Computed values

At the ωB97M-V//ωB97X-D3(BJ) level, the gas-phase dissociation Te(NMe2)⁺ → Te + NMe2⁺ (rearranged) (remark: not checked against measurements; spin-contaminated) shows a dissociation energy at 0 K of 0.07 eV. At the ωB97M-V//ωB97X-D3(BJ) level, the gas-phase dissociation La(NH2)(NEtMe)2⁺ → La(NEtMe)2⁺ (rearranged) + NH2 (remark: not checked against measurements) shows a dissociation energy at 0 K of 1.99 eV. At the ωB97M-V//ωB97X-D3(BJ) level, the gas-phase dissociation Ti(OMe)4(NHMe2)⁺ (in loosely held pieces) → Ti(OMe)4⁺ + HNMe2 (remark: not checked against measurements; DFT may falsely share the charge between the ion's pieces) shows a dissociation energy at 0 K of 1.92 eV. According to ωB97M-V//ωB97X-D3(BJ), the gas-phase dissociation YCp2H⁺ (rearranged) → YCpH⁺ + Cp (remark: not checked against measurements) has a dissociation energy at 0 K of 2.97 eV. At the ωB97M-V//ωB97X-D3(BJ) level, the gas-phase dissociation PCl2(hmds)⁺ → PCl2 + hmds⁺ (rearranged) (hmds: bis(trimethylsilyl)amido) (remark: not checked against measurements) shows a dissociation energy at 0 K of 1.07 eV. According to ωB97M-V//ωB97X-D3(BJ), the gas-phase dissociation AlMe2(hmds)⁻ → AlMe(hmds)⁻ + CH3 (hmds: bis(trimethylsilyl)amido) (remark: not checked against measurements; the ion is at best metastable) has a dissociation energy at 0 K of 2.31 eV. At the ωB97M-V//ωB97X-D3(BJ) level, the gas-phase dissociation Mg(SiMe3)Cl⁻ → MgCl + SiMe3⁻ (remark: not checked against measurements) shows a dissociation energy at 0 K of 2.14 eV. At the ωB97M-V//ωB97X-D3(BJ) level, the gas-phase dissociation YCl3(PMe3)⁻ → YCl2(PMe3) + Cl⁻ (remark: not checked against measurements) shows a dissociation energy at 0 K of 2.80 eV. At the ωB97M-V//ωB97X-D3(BJ) level, the gas-phase dissociation LaPhCl2⁺ (rearranged) → LaCl2 + Ph⁺ (remark: not checked against measurements) shows a dissociation energy at 0 K of 4.08 eV. At the ωB97M-V//ωB97X-D3(BJ) level, the gas-phase dissociation AsH(OiPr)2⁻ → AsH(OiPr) + OiPr⁻ (remark: not checked against measurements) shows a dissociation energy at 0 K of 1.49 eV. At the ωB97M-V//ωB97X-D3(BJ) level, the gas-phase dissociation HfCl2(NMe2)2⁺ → HfCl2(NMe2) + NMe2⁺ (rearranged) (remark: not checked against measurements) shows a dissociation energy at 0 K of 2.01 eV. According to ωB97M-V//ωB97X-D3(BJ), the gas-phase dissociation SMe⁺ (rearranged) → H2CS + H⁺ (parent molecule: methanethiyl radical) (remark: not checked against measurements) has a dissociation energy at 0 K of 7.82 eV. According to ωB97M-V//ωB97X-D3(BJ), the gas-phase dissociation Ru(NH2)(hfac)(CO)2⁺ → Ru(NH2)(hfac)(CO)⁺ + CO (hfac: hexafluoroacetylacetonato) (remark: not checked against measurements) has a dissociation energy at 0 K of 1.43 eV. According to ωB97M-V//ωB97X-D3(BJ), the gas-phase dissociation LaH(NEtMe)2⁻ → La(NEtMe)2⁻ + H (remark: not checked against measurements) has a dissociation energy at 0 K of 2.76 eV. At the ωB97M-V//ωB97X-D3(BJ) level, the gas-phase dissociation Y(NMe2)3⁻ → Y(NMe2)2 + NMe2⁻ (remark: not checked against measurements) shows a dissociation energy at 0 K of 3.44 eV. According to ωB97M-V//ωB97X-D3(BJ), the gas-phase dissociation V(SiH3)3⁻ (rearranged) → V(SiH3)2⁻ + SiH3 (remark: not checked against measurements) has a dissociation energy at 0 K of 2.34 eV. At the ωB97M-V//ωB97X-D3(BJ) level, the gas-phase dissociation Hf(NH2)(NMe2)3⁺ → Hf(NH2)(NMe2)2 + NMe2⁺ (rearranged) (remark: not checked against measurements) shows a dissociation energy at 0 K of 2.86 eV. At the ωB97M-V//ωB97X-D3(BJ) level, the gas-phase dissociation As(NEt2)2(OH)⁺ → As(NEt2)(OH)⁺ + NEt2 (remark: not checked against measurements) shows a dissociation energy at 0 K of 1.40 eV. At the ωB97M-V//ωB97X-D3(BJ) level, the gas-phase dissociation WCl4(OiPr)2⁺ → WCl4(OiPr)⁺ + OiPr (remark: not checked against measurements; the ion is at best metastable) shows a dissociation energy at 0 K of 1.68 eV. According to ωB97M-V//ωB97X-D3(BJ), the gas-phase dissociation Pt(OH)(acac)⁺ → Pt(OH)⁺ + acac (acac: acetylacetonato) (remark: not checked against measurements) has a dissociation energy at 0 K of 4.62 eV. At the ωB97M-V//ωB97X-D3(BJ) level, the gas-phase dissociation SbH2(OSiMe3)⁺ (in loosely held pieces) → SbH2⁺ + OSiMe3 (remark: not checked against measurements) shows a dissociation energy at 0 K of 3.71 eV. According to ωB97M-V//ωB97X-D3(BJ), the gas-phase dissociation ScCl2(OtBu)⁺ → ScCl2⁺ + OtBu (remark: not checked against measurements) has a dissociation energy at 0 K of 2.72 eV. According to ωB97M-V//ωB97X-D3(BJ), the gas-phase dissociation SbCl3(NHMe2)⁻ → SbCl2(NHMe2)⁻ + Cl (remark: not checked against measurements) has a dissociation energy at 0 K of 3.14 eV. According to ωB97M-V//ωB97X-D3(BJ), gas-phase Cl⁻ elimination from TiCl4(PH3)⁻ (a complex of weakly interacting fragments) to form TiCl3(PH3) (remark: not checked against measurements; unsure, as CCSD(T) disagrees) has a dissociation energy at 0 K of 2.58 eV. At the ωB97M-V//ωB97X-D3(BJ) level, the gas-phase dissociation VCp(OH)⁻ → V(OH)⁻ + Cp (remark: not checked against measurements; the ion is at best metastable) shows a dissociation energy at 0 K of 3.52 eV. According to ωB97M-V//ωB97X-D3(BJ), the gas-phase dissociation Fe(C2Me2)(CO)4⁻ (in loosely held pieces) → Fe(CO)4⁻ + MeC≡CMe (C2Me2: 2-butyne) (remark: not checked against measurements; the double hybrid and the other functionals disagree) has a dissociation energy at 0 K of 0.12 eV. At the ωB97M-V//ωB97X-D3(BJ) level, the gas-phase dissociation VCp(OH)⁻ → VCp + OH⁻ (remark: not checked against measurements; the ion is at best metastable) shows a dissociation energy at 0 K of 3.47 eV. At the ωB97M-V//ωB97X-D3(BJ) level, the gas-phase dissociation Sc(iPr)Cl2⁺ (rearranged) → Sc(iPr)Cl⁺ + Cl (remark: not checked against measurements) shows a dissociation energy at 0 K of 3.15 eV. At the ωB97M-V//ωB97X-D3(BJ) level, the gas-phase dissociation CoCp(py)⁺ → Co(py) + Cp⁺ (py: pyridine) (remark: not checked against measurements) shows a dissociation energy at 0 K of 6.41 eV. According to ωB97M-V//ωB97X-D3(BJ), the gas-phase dissociation Pt(CO)3(SMe2)⁻ (in loosely held pieces) → Pt(CO)2(SMe2)⁻ + CO (remark: not checked against measurements) has a dissociation energy at 0 K of 1.26 eV. According to ωB97M-V//ωB97X-D3(BJ), the gas-phase dissociation Ge(OH)(iPr-amd)⁺ → Ge(iPr-amd)⁺ + OH (iPr-amd: N,N'-diisopropylacetamidinato) (remark: not checked against measurements) has a dissociation energy at 0 K of 2.28 eV. According to ωB97M-V//ωB97X-D3(BJ), the gas-phase dissociation Mo(NtBu)(NMe2)⁺ → Mo(NtBu) + NMe2⁺ (rearranged) (remark: not checked against measurements; a ground state's spin is unsure) has a dissociation energy at 0 K of 2.91 eV.